Calculated properties

a shorted capacitor of polar (Pca21) Hf0.5Zr0.5O2 (001) between Ta-ended TaN(111) electrodes, 8 cation planes thick, ordered alloy, rock-salt TaN strained to fit the film, abrupt single-domain model, polarization counted from cubic fluorite, with 1 O added for each outermost cation at its top interface, polarized toward the top interface by PBEsol with a finer k-mesh on r2SCAN+rVV10 geometries (remark: not checked against measurements; an electrode reconstructed; an electrode reconstructed in the reference capacitor; includes any change in the interface's reconstruction) => energy change from the stoichiometric interface (relative to O2 at 0 K, uncorrected) -4.46 eV per O added
a shorted capacitor of polar (Pca21) Hf0.5Zr0.5O2 (111) between Pt(111) electrodes, 6 cation planes thick, ordered alloy, fcc Pt strained to fit the film, abrupt single-domain model, polarization counted from cubic fluorite, with 1 O added for each outermost cation at its top interface, polarized toward the top interface by RPBE on r2SCAN+rVV10 geometries (remark: not checked against measurements; an electrode reconstructed; an energy is sensitive to the k-mesh; an electrode reconstructed in the reference capacitor; includes any change in the interface's reconstruction) => energy change from the stoichiometric interface (relative to O2 at 0 K, uncorrected) -0.37 eV per O added
a shorted capacitor of wurtzite Al0.67Sc0.33N (0001) between Ti-ended TiN(111) electrodes, 8 cation planes thick, ordered alloy with zigzag chains of the rarer cation, rock-salt TiN strained to fit the film, single domain, with 1/3 O added for each outermost cation at its top interface, polarized away from the top interface by PBEsol with a finer k-mesh on r2SCAN+rVV10 geometries (remark: not checked against measurements; the electrode is strained by up to 5.6%; an interface reacted; includes any change in the interface's reconstruction) => energy change from the stoichiometric interface (relative to O2 at 0 K, uncorrected) -4.15 eV per O added
a shorted capacitor of polar (Pca21) Hf0.5Zr0.5O2 (111) between Ir(111) electrodes, 6 cation planes thick, ordered alloy, fcc Ir strained to fit the film, abrupt single-domain model, polarization counted from cubic fluorite, with 1 O added for each outermost cation at its top interface, polarized away from the top interface by PBEsol with a finer k-mesh on r2SCAN+rVV10 geometries (remark: not checked against measurements; includes any change in the interface's reconstruction) => energy change from the stoichiometric interface (relative to O2 at 0 K, uncorrected) -0.99 eV per O added